formula; symmetry; case; theory; result
hexagonal Ti3SiC2; P6_3/mmc; lanthanum-for-titanium substitution (LaTi), the lowest of the inequivalent sites; r²SCAN; "net Bader charge of lanthanum 1.38 e; magnetic moment on the La atom 0 μ_B; relaxation volume 15.6 Å³; nearest La–C separation 2.60 Å; nearest La–Si separation 2.99 Å; nearest La–Ti separation 3.23 Å"
orthorhombic TiSi2; Cmcm; lanthanum-for-silicon substitution (LaSi), the lowest of the inequivalent sites; r²SCAN; "net Bader charge of lanthanum 0.56 e; magnetic moment on the La atom 0 μ_B; relaxation volume 25.1 Å³; nearest La–Ti separation 2.77 Å; nearest La–Si separation 2.80 Å"
MoSi2; I4/mmm; La migration by the vacancy mechanism, on Si's site, paired with a vacancy of Si; r²SCAN; "lanthanum Bader net charge in the minimum-energy state 0.89 e; magnetic moment of the lanthanum atom in the minimum-energy configuration 0 μ_B; relaxation volume in the lowest-energy state 12.9 Å³; shortest La–Mo interatomic distance in the most stable configuration 2.44 Å; shortest La–Si interatomic distance in the most stable configuration 2.75 Å"